Calculated properties

| formula | case | functional | remark | result |
|---|---|---|---|---|
| reaction of the F⁻ anion with GeH(SiH₃)₂–OH (model compound for SiGe) that cleaves the Ge–O linkage in water | 3 additional explicit water molecules, 1 M etchant, associative mechanism | PBE0-D3(BJ)/SMD//B3LYP-D4 | this method missed its lab check; in ωB97M-V/SMD it lies below a neighboring minimum, so is no barrier from that side | Gibbs energy of the second transition state relative to the separated reactants (Ge-O breaks and 2 H transfers, 25 °C) 83.5 kJ/mol |
| breaking of the Si-H bond of SiH₃-H by OH⁻ ions accompanied by N(CH₃)₄⁺ in aqueous solution | reactants plus 3 explicit H2O, preformed etchant complex conc. 1 M, associative mechanism | ωB97M-V/C-PCM//B3LYP-D4 | this method missed its lab check; no saddle was found, so a constrained structure stands in for it | Gibbs energy of the second transition state relative to the separated reactants (Si-H breaks, 25 °C) 48.4 kJ/mol |
| acid hydrolysis of the Si–Ge bond in the SiGe cluster model SiH₂(OH)-GeH₃ by aqueous H₃O⁺ | 3 more waters included explicitly, 1 mol dm⁻³ etchant, proceeds directly with no adduct | ωB97M-V/C-PCM//B3LYP-D4 | this method missed its lab check; in ωB97M-V/SMD it lies below a neighboring minimum, so is no barrier from that side; probably too high, as the hydronium must stay beside the bond | Gibbs energy of the second transition state relative to the separated reactants (2 H transfers, 25 °C) 121.9 kJ/mol |
| the aqueous oxidation of the Ge-Si bond of Ge(OH)F2-SiH3 (a cluster model of SiGe) by H2O2 | 3 further explicit waters, etchant at 1 mol/L, multistep oxidation | ωB97M-V/SMD//B3LYP-D4 | this method missed its lab check; in ωB97M-V/SMD it lies below a neighboring minimum, so is no barrier from that side | Gibbs energy of the second transition state relative to the separated reactants (H transfer, 25 °C) -36.3 kJ/mol |
| aqueous cleavage of the In-O bond of In(OH)2(H2O)-OGa(OH)2(H2O) (a cluster model of an oxide of In, Ga, Zn or Sn, such as IGZO or ITO) by HF with H3O⁺ | with 3 extra waters treated explicitly, 1 mol L⁻¹ preassembled etchant, metal first coordinates the incoming group | ωB97M-V/C-PCM//B3LYP-D4 | this method missed its lab check; includes the metal's uptake of water; the metal may hold too few waters; forms with a further bridge, which can be much lower, were left out | Gibbs energy of the second transition state relative to the separated reactants (In-O breaks, 25 °C) -106.5 kJ/mol |
| the aqueous cleavage of the Si-N bond of Si(CH3)(OH)2-NHSiH3 (a cluster model of SiCN) by H2F3⁻ | 3 further explicit waters, etchant at 1 mol/L, associative path | r²SCAN-D4/SMD//B3LYP-D4 | this method missed its lab check; in ωB97M-V/SMD it lies below a neighboring minimum, so is no barrier from that side | Gibbs energy of the second transition state relative to the separated reactants (Si-N breaks, 25 °C) 0.0 kJ/mol |
| SiH₃-SiH₃ + F⁻ in water, Si-Si bond cleavage (cluster model of silicon) | 6 additional explicit water molecules, 1 M etchant, associative mechanism | r²SCAN-D4/SMD//B3LYP-D4 | this method missed its lab check; no saddle was found, so a constrained structure stands in for it | Gibbs energy of the second transition state relative to the separated reactants (Si-Si breaks, 25 °C) 92.8 kJ/mol; Gibbs energy of the third transition state relative to the separated reactants (Si-O forms, 25 °C) 91.9 kJ/mol |
| OH⁻-mediated Si–N bond breaking in the Si(NH₂)₃-NH₂ cluster model of silicon nitride in water | with 1 more explicit water and 1 M etchant, adduct-forming associative path | ωB97M-V/SMD//B3LYP-D4 | this method missed its lab check; in ωB97M-V/SMD it lies below a neighboring minimum, so is no barrier from that side; with so few waters the separated reactants lie too high, so the etchant seems too reactive | Gibbs energy of the second transition state relative to the separated reactants (H transfer, 25 °C) 33.4 kJ/mol |
| NH₃-assisted hydrolysis of the Si–O bond in the SiO₂ cluster model Si(OSiH₃)₃-OH in aqueous solution | 3 additional explicit water molecules, 1 M etchant, associative mechanism | LC-ωPBE-D3(BJ)/SMD//B3LYP-D4 | this method missed its lab check; in ωB97M-V/SMD it lies below a neighboring minimum, so is no barrier from that side | Gibbs energy of the second transition state relative to the separated reactants (H transfer, 25 °C) 41.7 kJ/mol |
| reaction of the Cl⁻ anion with WO₂(OH)–OWO₂OH (model compound for WO₃) that cleaves the W–O linkage in water | 3 additional explicit water molecules, 1 M etchant, pathway in which the metal first binds the incoming group | ωB97M-V/C-PCM//B3LYP-D4 | this method missed its lab check; no saddle was found, so a constrained structure stands in for it; includes the metal's uptake of water; the metal may hold too few waters; forms with a further bridge, which can be much lower, were left out | Gibbs energy of the second transition state relative to the separated reactants (W-O breaks, 25 °C) -47.9 kJ/mol |
| the aqueous cleavage of the Si-O bond of Si(OSiH3)(OH)F-OSiH3 (a cluster model of SiO2) by H2F3⁻ | 3 further explicit waters, etchant at 1 mol/L, associative path | r²SCAN-D4/SMD//B3LYP-D4 | this method missed its lab check; in ωB97M-V/SMD it lies below a neighboring minimum, so is no barrier from that side | Gibbs energy of the second transition state relative to the separated reactants (H transfer, 25 °C) 20.3 kJ/mol |
| breaking of the silicon–silicon bond in SiH₃-SiH₃ (a molecular model of silicon) by the HF₂⁻ ion in water | 2 additional explicit water molecules, 1 M etchant, associative mechanism | ωB97M-V/SMD//B3LYP-D4 | this method missed its lab check; no saddle was found, so a constrained structure stands in for it | Gibbs energy of the second transition state relative to the separated reactants (Si-Si breaks, 25 °C) 90.2 kJ/mol |